{"formula": "C5 Nb2 Ti2 W1", "sg": "R3m", "case": "neutral V_C (next to 6 Nb), 40-atom supercell", "xc": "r2SCAN", "average DOS within approximately ±0.4 eV of the Fermi level [states/eV per atom]": 0.307}
{"formula": "Ir1 Mg1 Pt1 Zn1", "sg": "F-43m", "case": "Pd_Pt, 1/8 substitution", "xc": "MACE-MPA-0 (machine-learned potential)", "energy of substitution [eV]": 0.11}